DFT results

crystal & case & theory & remark & result \\
\hline
clean Si(001) 2×1 & reaction BH3(g) → BH2* + H* (dissociative adsorption) at neighbouring atoms of two dimers in one row (bare Ge and bare Ge), 2.36 nm² surface cell & rev-vdW-DF2//r2SCAN+rVV10 & not checked against measurements & E$_{ads}$ before reaction (negative = bound) -1.63 eV; energy change on going from the separated reactants to the product -0.87 eV; reaction energy at the most stable site found, from separated reactants to product -1.68 eV \\
Si(001)-(2×1):H surface, apart from the reacting sites & reaction SiH3CH3(g) → SiH2CH3* + H* (dissociative adsorption) at neighbouring atoms of two dimers in one row (bare Si and bare Si), 2.36 nm² surface cell & RPBE//r2SCAN+rVV10 & not checked against measurements & E$_{ads}$ before reaction (negative = bound) 0.08 eV; energy change on going from the separated reactants to the product -1.97 eV \\
α-cristobalite SiO$_2$(101) with 4.9 NH$_2$/nm² & reaction N-H* + Hf(NEtMe)4 → N-Hf(NEtMe)3* + HNEtMe (first ligand exchange), 1.63 nm² surface cell & rev-vdW-DF2//r2SCAN+rVV10 & not checked against measurements; the surface is metastable, as it has a lower form & E$_{ads}$ before reaction (negative = bound) -0.84 eV; E$_{rxn}$ (separated products vs. separated reactants) -0.60 eV; energy of the separated products relative to the separated reactants, at the best site found -0.74 eV; reaction energy to the adsorbed product state, referenced to the separated reactants, before desorption -0.68 eV; desorption energy of the gaseous product 0.08 eV \\